Ba2NF (space group R-3m) | r2SCAN+D3(BJ) | volume 22.6 Å³ per atom
Al₃Ag₄, (100) thin film, ~11 Å slab cut parallel to {211} of the cubic parent structure, with Hg occupying the outermost Ag sites | PBEsol | avg. NN distance r_NN 2.735 Å | distance between the outermost atomic planes 10.39 Å | distance from a substituted site to the nearest host atom in the film 2.902 Å
NbMoNi2Al4 (space group P-4m2) | HSE06 | density of states N(E) averaged over approximately E_F ± 0.4 eV 0.624 states/eV per atom
ZnLa₂BaS₅ (space group I4/mcm), Hf substitutional on La (Hf_La), 1/8 substitution | PBEsol | a-axis lattice constant 7.811 Å | c 13.44 Å | mean distance between the dopant and its 8 nearest neighbours 2.756 Å | lattice volume change on a per-atom basis -2.212 %
Rh₆YSi₄ (space group P6̄m2), neutral missing Si atom (V_Si) (9-fold site), supercell of 33 atoms | r2SCAN-L | density of states N(E) averaged over approximately E_F ± 0.4 eV 0.484 states/eV per atom
Al₂NiPtTi₂ (112̄0) surface (space group P6̄m2), thickness t = 8.7 Å | HISS | density of states N(E) averaged over approximately E_F ± 0.2 eV 0.556 states/eV per atom
SnSb₂Te₄ (space group R3̄m), Co substitutional on Sn (Co_Sn), 1/4 substitution | vdW-DF2 (remark: doubtful: it includes the strain energy of another functional's geometry) | substitution energy 1.82 eV
YLaBC₂ (space group I4mm), neutral missing La atom (V_La), vs. pure elements, 25 atoms/cell | PBEsol | formation energy 3.51 eV